Simulation summary

Task: estimate the SevenNet-0 (machine-learned potential) result for Ca3Sn2PbTe6 (C2/m) (remark: without LO-TO splitting).
Answer: highest phonon wavenumber at q = 0 (without LO–TO splitting) 126 cm^-1